Computed values

crystal	system	functional	remark	average surface M–O_2c bond length [Å]	Bader partial charge averaged over surface oxygen atoms bridging 2 cations [e]	average surface M–O_4c bond length [Å]	Bader partial charge averaged over surface oxygen atoms bridging 4 cations [e]
a free-standing (100) film of 6 cation layers cut from monoclinic (P21/c) Hf0.5Zr0.5O2	Hf and Zr in alternate planes, at +1.5% biaxial strain, bare	r²SCAN+rVV10	not checked against measurements	1.97	-1.21	2.26	-1.38